Computed values

When Mg3B4 in Immm is calculated with DFT-r2SCAN, the energy above competing phases is 97 meV/atom and the states at Fermi level is 0.16 per eV per atom.

We ran DFT-r2SCAN on TiZrN in Imma and found that its energy above competing phases is 4 meV/atom and its states at Fermi level is 0.49 per eV per atom.

We ran DFT-r2SCAN on GeOs2AsS2 in Cm and found that its energy above competing phases is 41 meV/atom.

We ran DFT-r2SCAN on Al16Rh7Li6 in Fm-3m and found that its energy above competing phases is -2 meV/atom and its states at Fermi level is 0.34 per eV per atom.

We ran DFT-r2SCAN on Na3ScB2O6 in P21/c and found that its energy above competing phases is -14 meV/atom.

When TaBiOF6 in P21/m is calculated with DFT-r2SCAN, the energy above competing phases is 28 meV/atom.

We ran r2SCAN+rVV10 on TlNbOF4 in C2 and found that its energy above competing phases is 8 meV/atom.

We ran DFT-r2SCAN on ScS in P63/mmc and found that its energy above competing phases is 60 meV/atom and its states at Fermi level is 0.54 per eV per atom.

We ran r2SCAN+D4 on NbCuBr3Cl3 in R3 and found that its energy above competing phases is 19 meV/atom.

When ThNa2Sb2 in P-3m1 is calculated with r2SCAN+rVV10, the energy above competing phases is 30 meV/atom.

We ran DFT-r2SCAN on Na2CsHSe2 in I4mm and found that its energy above competing phases is 36 meV/atom.

We ran DFT-r2SCAN on RaSr2Ca in Fm-3m and found that its energy above competing phases is 38 meV/atom and its states at Fermi level is 0.91 per eV per atom.

When Si8BAs in P1 is calculated with DFT-r2SCAN, the energy above competing phases is 34 meV/atom.

We ran r2SCAN+rVV10 on CaCdSb2 in P21/m and found that its energy above competing phases is 19 meV/atom and its states at Fermi level is 0.10 per eV per atom.

When GaCsO2 in P-62c is calculated with DFT-r2SCAN, the energy above competing phases is -130 meV/atom.

When AgBiSeS in Cmc21 is calculated with r2SCAN+D4, the energy above competing phases is 39 meV/atom.

We ran r2SCAN+rVV10 on Ba2Se3S in Fmm2 and found that its energy above competing phases is 29 meV/atom.

When Ca4Al8TeSe15 in P2 is calculated with DFT-r2SCAN, the energy above competing phases is 11 meV/atom.

We ran rev-vdW-DF2 on Lu2C3N6 in C2/m and found that its energy above competing phases is 9 meV/atom.

We ran DFT-r2SCAN on PtPdSrH3 in I4mm and found that its energy above competing phases is 138 meV/atom and its states at Fermi level is 0.18 per eV per atom.

We ran r2SCAN+rVV10 on Zn2Rb2TeS4 in C2/m and found that its energy above competing phases is 84 meV/atom.

When ZnCdAgHo in F-43m is calculated with DFT-r2SCAN, the energy above competing phases is 20 meV/atom and the states at Fermi level is 0.36 per eV per atom.

When BaIn2Al2 in I4/mmm is calculated with DFT-r2SCAN, the energy above competing phases is 6 meV/atom, the cohesive energy is 3.20 eV/atom and the states at Fermi level is 0.18 per eV per atom.

When IrCoB2 in P-6m2 is calculated with DFT-r2SCAN, the energy above competing phases is 72 meV/atom and the states at Fermi level is 0.20 per eV per atom.